Computed values

wurtzite AlN in P6_3mc, Hf-on-Al substitution (HfAl), net spin 0 μB at charge +1 and 1 μB at charge 0; DD-r²SCAN (remark: such barriers missed their lab check, and real ones can be far lower); activation barrier for capture of an electron at charge +1, Marcus model: 0.01 eV
amorphous In-Zn oxide (In:Zn = 1:3), O atom (bonded to 1 In and 4 Zn; 3.26 Å from the defect) at an O vacancy (charge 0; the missing O was bonded to 1 In and 3 Zn; nearest metals In at 1.7 Å, Zn at 1.8 Å, Zn at 2.1 Å, Zn at 2.5 Å and In at 3.3 Å); HSE06 on r²SCAN geometries (remark: such values missed their lab check; a learned potential made the glass; it may ionize in a larger cell); NQCC C_Q for ¹⁷O: 3.03 MHz
SiO2(101) (α-cristobalite, 4.9 single silanols/nm²), band of the Si-O stretch of OH bonded to Si (mixed with the motion of the slab's own bonds; the higher in wavenumber of 2 such; one mode per cell) at the reacting site after the step O-HfCl3* + iPrOH → O-HfCl2(OiPr)* + HCl (earlier: HfCl4 binds at O-H and loses Cl as HCl), 1.6 nm² cell; r²SCAN+rVV10 (remark: the product may have lower forms); mean internuclear distance r of the bonds taking part in the stretch: 1.614 angstrom; bond-parallel Cartesian force constant k_∥ between the two bonded atoms: 29.2 eV/Å²; assigned motion's contribution to the vibrational band: 77 %
H/Si(100)-(2×1) at 1 ML coverage (one H on each dimerized Si), band of the C-N stretch of N bonded to C and Mo (mixed with the symmetric Mo-N stretch of N bonded to C and Mo; the highest in wavenumber of 3 such; one mode per cell) at the reacting site after the step Si-H* + Mo(NtBu)2(NMe2)2 → Si-Mo(NtBu)2(NMe2)* + HNMe2, 1.2 nm² cell; rev-vdW-DF2 (remark: not checked against measurements; the product may have lower forms); IR band intensity per simulation cell (electric field along the surface normal): 17 km/mol